Simulation summary

| Crystal | Space group | System | Functional | Remark | Result |
|---|---|---|---|---|---|
| Ti4Mo3 | C2/m | - | HSEsol | - | density of electronic states g(E) within roughly 0.2 eV on either side of the Fermi level 0.884 states/eV per atom |
| Ti6C5F | C2/m | neutral C vacancy (site 2 of 3), 36-site supercell, all Δμ = 0 relative to the elemental phases | BEEF-vdW | doubtful: it includes the strain energy of another functional's geometry | defect formation energy 1.98 eV |
| MgTi2Ir2 | P4/mbm | - | HSE | doubtful: it includes the strain energy of another functional's geometry | formation energy from the elements -0.81 eV atom⁻¹ |
| Ta2Ru (110) | P4/mmm | film thickness 6.7 Å | r²SCAN | doubtful | density of electronic states g(E) within roughly 0.2 eV on either side of the Fermi level 0.939 states/eV per atom |